Calculated properties

compound; case; method; remark; result
amorphous In-Ga oxide (In:Ga = 1:5); "O atom (bonded to 1 In and 2 Ga; 3.93 Å from the defect) at an O vacancy holding one H (charge -1; as H on metal; the missing O was bonded to 1 In and 2 Ga; nearest metals Ga at 1.9 Å, In at 2.0 Å, Ga at 2.4 Å, Ga at 3.4 Å and Ga at 3.6 Å)"; LAK on r2SCAN geometries; "such values missed their lab check; a learned potential made the glass; metals trap two of the electrons, and in HSE06 such forms are almost never as stable as charge +1"; ¹⁷O quadrupolar coupling constant C_Q 4.27 MHz
porous organosilica glass (SiCOH) with Me/Si = 2/3 (simulation cell: Si₂₇C₁₈O₄₅H₅₄); reaction Si-CH3 + HCl → Si-Cl + CH4 of one molecule with one Si-CH3 bond, after the molecule has cleaved one typical 1.83 Å bond between the attacked Si center with 3 O and 1 C ligands and a leaving C connected to 3 H and 1 Si at 110, 111 and 111 degrees to that bond; r2SCAN+rVV10; the glass is a bond-switching model; Si···Cl separation of the attacked centre and the guest molecule's Cl 2.02 angstrom
tetragonal (P42/nmc) ZrO₂ co-doped with 6.25 at.% Ga and 6.25 at.% Nb (cation basis); σ = 0, single SQS configuration, Zr₂₈Ga₂Nb₂O₆₄; LDA; the same calculation in r2SCAN+rVV10 missed its lab check; relative energy with respect to the ferroelectric Pca2_1 phase -8.5 meV per formula unit
wurtzite-phase Al₀.₆₇Sc₀.₃₃N(0001) layer between two aluminum (111) contacts held at the same potential; tFE = 6 cation layers, ordered alloy (minority-cation zigzag chains), Al (fcc) strained to the FE, abrupt interfaces, single domain; r2SCAN+rVV10; "not checked against measurements; the film is so thin that its interfaces distort its middle; an electrode reconstructed"; "zero-field surface-normal polarization of the local structure at mid-thickness (layered hexagonal P6₃/mmc phase taken as P = 0) 107.6 μC/cm2; dielectric displacement at the film centre 108.5 μC/cm2; out-of-plane strain at the film centre with respect to bulk constrained to the same in-plane lattice 0.2 %"
TiSi₂O₆ (amorphous); reaction Ti-O + H2O → Ti-OH + H-O of one molecule with one Ti-O bond, minimum from a search over such bonds; PBE0-D3(BJ) on r2SCAN+rVV10 geometries; "barely checked against measurements; a learned potential made the glass; probably about 0.2 eV too low, to judge by coupled cluster on molecules; the search is unsure in glasses with a metal"; transition-state energy relative to the gas-phase molecule and pristine glass -0.48 eV
a-In-Ga-Zn-O (In:Ga:Zn = 2:2:1) containing an H_i defect; -; DD-PBE0; "a learned potential made the glass; not checked against measurements; leaves out levels buried in the valence band; some of its traps are shallow in r2SCAN, and may ionise in a larger cell"; standard deviation over sites of the filled Kohn-Sham defect level (charge -1, as a hydroxyl beside two trapped electrons) 0.32 eV
amorphous In-Ga-Zn oxide (In:Ga:Zn = 1:3:6); "Zn atom (neighbours O at 1.93, 2.07 and 2.17 Å; H at 1.59 Å; nearest metal Ga at 2.72 Å; 1.59 Å from the defect) at an O vacancy holding one H (charge 0; as H on metal; the missing O was bonded to 1 Ga and 2 Zn; nearest metals Ga at 1.7 Å, Zn at 1.8 Å, Zn at 2.2 Å, Zn at 2.6 Å and Ga at 3.2 Å)"; r2SCAN; "not checked against measurements; a learned potential made the glass; the isotropic part lacks core polarization; this form is never the stable one in HSE06"; "⁶⁷Zn Fermi contact coupling constant -27.0 MHz; principal ⁶⁷Zn hyperfine coupling constant of smallest magnitude -16.2 MHz; principal ⁶⁷Zn HFCC (middle in magnitude) -28.5 MHz; ⁶⁷Zn hyperfine tensor eigenvalue of greatest magnitude -36.3 MHz"
amorphous multicomponent oxide with In, Ga and Zn cations in a mole ratio of 1:2:1; O atom (bonded to 1 In, 1 Ga and 1 Zn at 1.77 to 2.06 Å), no defects, quench #4; r2SCAN with semicore states; "such values missed their lab check; a learned potential made the glass"; ¹⁷O quadrupolar coupling constant C_Q 4.33 MHz
CH₄ on a hydroxylated hexagonal La₂O₃(0001) slab with 10.0 surface OH per nm²; adsorbed as the whole molecule, 0.83 per square nanometre; RPBE-D3//r2SCAN+rVV10; "not checked against measurements; one of several forms of this termination; the surface is metastable, as it has a lower form"; electronic adsorption energy ΔE_ads, exothermic negative -0.25 eV
Y-doped t-ZrO₂ (P42/nmc, 6.25% cation substitution, 1.56% of O sites vacant for charge compensation, dopants filling successive cation planes normal to the polar-phase c axis); variable-cell relaxation to zero stress, Zr₃₀Y₂O₆₃ supercell; HSE06 on r2SCAN+rVV10 geometries; not checked against measurements; computed Eg (counting any defect levels) 5.6 eV
NiSi(010) (clean surface, Pnma indexing, b = shortest axis); "O atom (in C5MoO5; bonded to C; one of 5 alike) of reacted Mo(CO)6 (split into C5MoO5 (on Ni and Si) and CO (on Ni)), surface coverage 0.89 nm⁻²"; r2SCAN on r2SCAN+rVV10 geometries; "the thin slab distorts; the surface is metastable, as it has a lower form; other products may be lower"; "Bader charge on O in the ground state -1.12 e; initial-state O 1s CLS range over like atoms (max − min) 0.14 eV"
methyl-terminated amorphous SiO₂ (model SiOCH, 2.8 Si-CH₃ nm⁻² and 1.4 OH nm⁻²) with MoOF₄ chemisorbed via O-H* + MoOF₄ → O-MoOF₃* + HF; reaction MoOF3* + H2 → MoHF3(OH)*, in-plane cell area 1.45 nm²; ωB97M-V//r2SCAN+rVV10; "not checked against measurements; one patch of a glass that a learned potential made; the reference surface relaxed to a lower form; the slab may have a lower form"; "TS energy relative to separated reactants 2.22 eV; reaction energy to the adsorbed products, relative to the separated reactants 0.97 eV"
gas-phase reaction RuH2(PF3)4 → RuH(PF3)4 + H; -; ωB97M(2)//PBE0-D3(BJ); not checked against measurements; BDE_298 326.3 kJ/mol
missing oxygen atom in amorphous In-Zn oxide with an In-to-Zn atomic ratio of 2:1; 168-atom cell, configuration 8, Fermi energy at the conduction band edge, ½O₂ reference; DD-PBE0; "a learned potential made the glass; not checked against measurements"; "formation energy of the most favorable site in the +2 charge state 1.67 eV; formation energy of the most favorable site in the 0 charge state 2.56 eV"
pristine α-Al₂O₃(0001); "C atom (in C3H5O2; bonded to 2 O and C) of reacted EtCOOH (split into C3H5O2 (on Al) and H (on O)), surface coverage 0.73 nm⁻²"; PBEsol ΔSCF on r2SCAN+rVV10 geometries; "not checked against measurements; other products may be lower; less sure, as electrons probably drifted into a level that the hole pulls down"; core-level C 1s binding-energy shift (relative to C bonded to 2 O and C in gaseous EtCOOH) -1.21 eV
HfO₂; O knock-on, monoclinic baddeleyite structure, axes a < b < c, β = 99°, bonded to 4 Hf, 192-atom cell at 0 K, kicked along [-1 0.34 0.28], 20° from pointing at a bonded neighbour, on a line that passes 0.7 Å from the Hf atom 2.0 Å ahead; r2SCAN molecular dynamics; -; "peak displacement of the struck atom (11.9 eV recoil) 0.85 angstrom; peak displacement of the struck atom (20.6 eV recoil) 1.09 angstrom; peak displacement of the struck atom (24.8 eV recoil) 1.40 angstrom"